According to r2SCAN with HSE06 band edges, a Cd antisite on the S site in monoclinic Mg5CdS6 (magnesium cadmium sulfide) (C2/m, monoclinic) (4i site at (0.24, 0, 0.76), under the growth conditions most favorable for the defect) (remark: further charges may be stable) has a ΔEf(q = +2) with the Fermi energy at the VBM of -0.47 eV.